{"formula": "Ba2FeNbO6", "sg": "P-3m1, no. 164", "xc": "r²SCAN+U", "electron mass (in the ab plane) [m_e]": 1.7, "electron mass (along c) [m_e]": 30}